Computed values

near-interface V_O, SiO2 on the polar faces of Al0.25Ga0.75N, 5.9 Å into the amorphous SiO2 from interface 1, the metal face, (0001), of Al0.25Ga0.75N against SiO2, total charge 0, reaction: among the atoms of Si-Si + a free H atom, a step that forms Si-H; HISS (remark: one path at one site in one model; the start was held apart, and is no minimum; not checked against measurements); total-energy change from initial to final state -3.46 eV
β-gallium(III) oxide in C2/m, monoclinic, In incorporated on the Ga sublattice next to a vacancy on the Ga sublattice, charge -2, spin 1/2, on the Ga site with 4 O at a mean 1.84 Å and the Ga site with 6 O at a mean 2.00 Å, about Cs symmetry, nucleus: Ga with 6 O at 1.91 to 2.11 Å, 1.97 Å from the atom with the most spin, mean of 2 alike; DD-PBE0 on HSE06 geometries (remark: the isotropic part lacks core polarization); gallium-69 contact hyperfine constant -84.4 MHz; ⁶⁹Ga anisotropic hyperfine parameter b (A∥ = a + 2b) -0.69 MHz
GaAs in F-43m, interstitial Cu at the Ga core of the Frank partial of vacancy type, Burgers vector 1/3⟨111⟩, line along ⟨110⟩, fault plane (111), lowest core structure found, one defect per 16.0 Å of line; dielectric-dependent r²SCAN hybrid on r²SCAN geometries (remark: the same calculation in r2SCAN missed its lab check in Si; includes the potential of a charged line, which depends on the cell); dislocation binding energy of the defect with charge +1, positive if attractive 0.69 eV
Ni occupying W sites at the coincidence-lattice interface of tetragonal WSi2(110) against Ti-terminated TiN(111), A = 0.71 nm² per solute, coincidence lattice of 4:9 surface meshes, azimuthal rotation 0.2°, TiN strained by 1.2% and 0.4%; DFT (PBEsol) (remark: the same calculation in r2SCAN missed its lab check; an idealized interface, with no sites tried inside the TiN; the conductor would break within itself first); Rice-Wang change in work of separation per solute atom, solute on the TiN fracture surface (negative if embrittling) 1.92 eV